First-principles data

rev-vdW-DF2 predicts that an ordered monolayer of the phosphonic acid C11H26NO3P (R-PO(OH)2 → RPO3H* + ½ H2, R = 11-aminoundecyl) on bare RuAl(110) (3.99 molecules per nm², 1 per cell) (remark: this kind of calculation missed its lab check; r2SCAN+rVV10's magnetism here may be an artefact; such tilts were far too large) has a tilt of the tails from the surface normal of 46 degrees.
rev-vdW-DF2 predicts that an ordered monolayer of the thiol C11H24OS (R-SH → RS* + ½ H2, R = 11-hydroxyundecyl) on bare Pt(111) (5 molecules per nm², 1 per cell) (remark: this kind of calculation missed its lab check; such tilts were far too large) has a tilt of the tails from the surface normal of 33 degrees.